Calculated properties

Q: What does r2SCAN+U give for Cs3U2SCl10 (I4/mmm)?
A: The mean electron effective mass is 9.70 m_e.

Task: estimate the r2SCAN+rVV10 result for Cd2MgMnTe4 (Pmm2, #25).
Answer: mean electron effective mass 0.24 m_e

Task: estimate the DFT (r2SCAN) result for Li3Cr2TiSe6 (C2/m).
Answer: mean electron effective mass 1.70 m_e

Q: What does r2SCAN+rVV10 give for C10H16N8O3 (I41)?
A: The mean electron effective mass is 22.00 m_e.

Task: estimate the DFT (r2SCAN) result for Ag2LiS4V (I-42m, #121).
Answer: mean electron effective mass 0.68 m_e

Q: What does r2SCAN+rVV10 give for AuBr2ClRb (C2/m, #12)?
A: The mean electron effective mass is 0.16 m_e.

Task: estimate the DFT (r2SCAN) result for As2CoRhZr2 (Pm, #6).
Answer: mean electron effective mass 2.60 m_e

Task: estimate the r2SCAN+rVV10 result for F4HNP2 (P21/c, #14).
Answer: mean electron effective mass 2.30 m_e

Task: estimate the DFT (r2SCAN) result for Sr8La3Ru3O21 (P1).
Answer: mean electron effective mass 26.00 m_e

Task: estimate the DFT (r2SCAN) result for Sr6Mg7H26 (C2/m).
Answer: mean electron effective mass 1.00 m_e

Task: estimate the r2SCAN+rVV10 result for CdCl3FK2 (Immm, #71).
Answer: mean electron effective mass 0.48 m_e

Q: What does DFT (r2SCAN) give for Ca2MgO6Te (C2/m, #12)?
A: The mean electron effective mass is 0.56 m_e.

Q: What does r2SCAN+rVV10 give for Br10IrLu6 (P-1, #2)?
A: The mean electron effective mass is 3.20 m_e.

Experiment gives O3W (P21/c) an electron mass of 0.9 m_e (298 K, approximate value).
Q: What does DFT (r2SCAN) give for O3W (Cmcm, #63)?
A: The mean electron effective mass is 0.46 m_e.

Task: estimate the r2SCAN+rVV10 result for C14H22 (P21/c, #14).
Answer: mean electron effective mass 6.80 m_e

Task: estimate the r2SCAN+rVV10 result for ErRbTe3Zn (Cmcm, #63).
Answer: mean electron effective mass 0.48 m_e

Task: estimate the DFT (r2SCAN) result for BiNbO8Sc2 (Cmmm, #65).
Answer: mean electron effective mass 0.53 m_e

Task: estimate the DFT (r2SCAN) result for BaBe2(BO3)F3 (P63).
Answer: mean electron effective mass 0.61 m_e

Task: estimate the r2SCAN+rVV10 result for C7H6CuIN4 (C2).
Answer: mean electron effective mass 9.30 m_e

In experiments on SiO2 (amorphous), the electron mass is 0.5 m_e (film, tunnelling effective mass, thermally grown thin oxide, Fowler-Nordheim tunnelling).
Task: estimate the DFT (r2SCAN) result for SiO2 (C2/c).
Answer: mean electron effective mass 0.62 m_e

Task: estimate the r2SCAN+rVV10 result for La3ScSe6 (Cmc21, #36).
Answer: mean electron effective mass 2.10 m_e

Q: What does r2SCAN+rVV10 give for BaLi2SnTe4 (I-42m, #121)?
A: The mean electron effective mass is 0.34 m_e.

Task: estimate the r2SCAN+U result for MgFe(CO3)2 (P-1).
Answer: mean electron effective mass 7.30 m_e

Q: What does r2SCAN+rVV10 give for BBr3K (P21/c, #14)?
A: The mean electron effective mass is 0.92 m_e.